Calculated properties

At the LAK on r2SCAN geometries level, an O atom (bonded to 1 In, 1 Ga and 1 Zn at 2.01 to 2.12 Å) in amorphous InGaZnO4 quenched at 270 K/ps (non-defective cell, melt-quench realization 3) (remark: such values missed their lab check; a learned potential made the glass) shows a quadrupole coupling C_Q of ¹⁷O of 2.86 MHz.